Simulation summary

Formula & Case & Method & Remark & Result \\
\hline
PtSn4-type IrSn4 & r2SCAN-relaxed structure, c < a < b & HSE06 + Boltzmann transport with a constant mean free path & the same calculation in r2SCAN missed its lab check & weak-field ordinary Hall coefficient at 295 K with the magnetic field along the a axis 5.75 ×10⁻¹⁰ m³/C; ordinary Hall coefficient R_0 at 295 K in a weak field parallel to b (negative for electron-like carriers) 4.36 ×10⁻¹⁰ m³/C; low-field ordinary Hall coeff. (295 K, B ∥ c, n-type negative) 5.30 ×10⁻¹⁰ m³/C; direction-averaged ordinary low-field Hall coefficient R_H at 295 K (negative for electrons) 5.14 ×10⁻¹⁰ m³/C \\
gaseous FeH2 & name: iron dihydride & binary-encounter-Bethe (BEB) theory on Hartree-Fock orbitals with an ωB97M-V threshold & not checked against measurements; Hartree-Fock's electronic state may differ from DFT's & total electron impact ionisation cross-section at 100 eV 4.28 Å²; total electron impact ionisation cross-section at 200 eV 3.49 Å²; total electron impact ionisation cross-section at 500 eV 2.19 Å²; total electron impact ionisation cross-section at 1000 eV 1.39 Å² \\